{"formula": "wurtzite AlN doped with O (6.25% of anion sites), charge-compensated by cation vacancies (2.08% of cation sites)", "case": "(0001) film at -3% biaxial strain, Al47N45O3 cell", "xc": "HSE06 on r2SCAN+rVV10 geometries", "remark": "this method missed its lab check", "calculated band-gap energy (counting any defect levels) [eV]": 5.01}
{"formula": "anatase TiO₂ co-doped with 4 Al and 4 Sb on Ti sites per 8 formula units", "case": "lowest arrangement found, stress-free, space group P2/c", "xc": "HSE06 on r2SCAN+rVV10 geometries", "remark": "not checked against measurements", "calculated band-gap energy [eV]": 4.57}
{"formula": "charge-compensated La/Ga co-doped polar orthorhombic Hf₀.₅Zr₀.₅O₂ (Pca2_1) with La on 6.25% and Ga on 6.25% of cation sites and vacancies on 3.12% of O sites", "case": "stress-free, one quasi-random Hf14Zr14La2Ga2O62 cell", "xc": "HSE06 hybrid DFT", "remark": "not checked against measurements", "calculated band-gap energy (counting any defect levels) [eV]": 5.03}
{"formula": "vacancy-compensated Ca-doped Pca2₁ Hf₀.₅Zr₀.₅O₂, Ca on 3.12% of cation sites and vacancies on 1.56% of O sites", "case": "clamped to the polar phase's (111) plane at +2% biaxial strain, in its own lowest orientation, one quasi-random Zr16Hf15CaO63 cell", "xc": "DFT (PBEsol)", "remark": "not checked against measurements", "calculated band-gap energy (counting any defect levels) [eV]": 3.55}
{"formula": "polar orthorhombic (Pca21) Hf0.5Zr0.5O2 with Al on 6.25% of the cation sites and compensating vacancies on 1.56% of the O sites", "case": "stress-free, one quasi-random Hf15Zr15Al2O63 cell, uniform polarization reversal with oxygen crossing the cation planes, through Pbcm", "xc": "HSE06 on r2SCAN+rVV10 geometries", "calculated band-gap energy (at the transition state) [eV]": 4.91}
{"formula": "rutile-type TiO₂", "case": "(110) film strained 25% of the way to the lattice of SnO2, space group Imma", "xc": "DD-PBE0 on r2SCAN+rVV10 geometries", "remark": "not checked against measurements; its symmetry isn't settled", "calculated band-gap energy [eV]": 3.03}
{"formula": "perovskite SrTiO3 with 1 Ca for Ti and 1 O vacancy in 8 formula units", "case": "lowest arrangement found, stress-free, space group P1", "xc": "DFT (PBEsol)", "remark": "not checked against measurements", "calculated band-gap energy [eV]": 2.09}
{"formula": "wurtzite-type Al₀.₆₇Sc₀.₃₃N with indium substituted on 4.17% of the cation sites", "case": "stress-free, one quasi-random Al30Sc16In2N48 cell, lowest unconstrained path found for polarization reversal in 48 formula units", "xc": "HSE06 on r2SCAN+rVV10 geometries", "calculated band-gap energy (at the transition state) [eV]": 4.12}
{"formula": "TiO₂ (rutile phase, 8-f.u. supercell, 1 Ti replaced with Zr)", "case": "(001) film at 0% biaxial strain, space group C2/m", "xc": "DFT (PBEsol)", "remark": "not checked against measurements", "calculated band-gap energy [eV]": 1.99}
{"formula": "non-polar orthorhombic Hf₀.₅Zr₀.₅O₂ (space group Pbcn) doped with 6.25 cat.% Ti", "case": "clamped to the polar phase's (111) plane at +3% biaxial strain, in its own lowest orientation, one quasi-random Hf15Zr15Ti2O64 cell", "xc": "HSE06 on r2SCAN+rVV10 geometries", "remark": "not checked against measurements", "calculated band-gap energy (counting any defect levels) [eV]": 5.14}
{"formula": "SrZrO₃ perovskite", "case": "(001) film at 0% biaxial strain, space group Pnma", "xc": "DD-PBE0 on r2SCAN+rVV10 geometries", "remark": "not checked against measurements", "calculated band-gap energy [eV]": 5.77}
{"formula": "ZrO₂:Y,Ta (6.25 and 6.25 cat%, respectively) in the monoclinic P21/c phase", "case": "clamped to the polar phase's (001) plane at 0% biaxial strain, in its own lowest orientation, one quasi-random Zr28Y2Ta2O64 cell", "xc": "DFT-LDA", "remark": "not checked against measurements", "calculated band-gap energy (counting any defect levels) [eV]": 3.55}
{"formula": "12-formula-unit rutile TiO₂ cell containing 3 Sc in place of Ti and 1 more in interstitial positions", "case": "lowest arrangement found, stress-free, space group P1", "xc": "r2SCAN+rVV10", "remark": "not checked against measurements; the rutile cell can't hold a distortion that may lower it", "calculated band-gap energy [eV]": 2.76}
{"formula": "Ca and Si co-doped wurtzite AlN (8.33% and 8.33% of cation sites, respectively)", "case": "(0001) film at +1% biaxial strain, one quasi-random Al40Ca4Si4N48 cell", "xc": "HSE06 on r2SCAN+rVV10 geometries", "remark": "this method missed its lab check", "calculated band-gap energy (counting any defect levels) [eV]": 4.30}
{"formula": "vacancy-compensated Mg-doped Pca2₁ Hf₀.₅Zr₀.₅O₂, Mg on 3.12% of cation sites and vacancies on 1.56% of O sites", "case": "clamped to the polar phase's (111) plane at 0% biaxial strain, in its own lowest orientation, one quasi-random Zr16Hf15MgO63 cell", "xc": "HSE06 on r2SCAN+rVV10 geometries", "remark": "not checked against measurements", "calculated band-gap energy (counting any defect levels) [eV]": 5.25}
{"formula": "wurtzite-type GaN with neodymium substituted on 4.17% of the cation sites", "case": "stress-free, one quasi-random Ga46Nd2N48 cell, uniform polarization reversal through the layered hexagonal structure", "xc": "HSE06 on r2SCAN+rVV10 geometries", "remark": "4f levels left out", "calculated band-gap energy (at the transition state) [eV]": 2.57}